When Sc on In's site in zinc-blende InP (F-43m) (in its lowest form at each charge) is calculated with DFT (r2SCAN), the defect relaxation volume for q = 0 is 1.1 Å3, the slope of the defect formation energy versus biaxial strain in the (001) plane (tensile positive) for charge state 0 is -4 meV/% and the dE_f/dε (uniaxial stress ∥ [110], tensile ε > 0, q = 0) is -2 meV/%.
When the Liᵢ–Si_Hf pair in baddeleyite-type hafnium oxide (most stable geometry for each charge state) is calculated with hybrid DFT (HSE06) (remark: not checked against measurements), the relaxation volume at charge +1, Fermi level at the top of the valence band is -4.4 Å3, the V_rel (q = +1, E_F = CBM) is -4.3 Å3, the strain derivative of the defect formation energy, dE_f/dε, for biaxial tension in the (001) plane, q = +1, E_F at the VBM is 249 meV/% and the slope of defect formation energy vs. tensile strain, uniaxial stress along [100], charge +1, Fermi level at the valence band edge is 94 meV/%.
We ran hybrid DFT (HSE06) on the Hᵢ–Sc_Si pair in 4H-silicon carbide (most stable geometry for each charge state) (remark: not checked against measurements) and found that its relaxation volume at charge -2, Fermi level at the top of the valence band is 12.6 Å3, its V_rel (q = -2, E_F = CBM) is 11.8 Å3, its strain derivative of the defect formation energy, dE_f/dε, for biaxial tension in the (001) plane, q = -2, E_F at the VBM is -299 meV/%, its rate of change of the formation energy with uniaxial-stress tensile strain along [100], q = -2, Fermi energy at the valence band edge, lowest value over orientations is -120 meV/% and its max. dE_f/dε over orientations (uniaxial stress ∥ [100], tensile ε > 0, q = -2, E_F = E_VBM) is -115 meV/%.